Calculated properties

crystal  space group  system  functional  remark  highest optical phonon frequency at Γ [1/cm]
tetragonal ordered InAs0.5P0.5  #115  uniaxially strained by +1% along [001]  PBE  without LO-TO splitting  278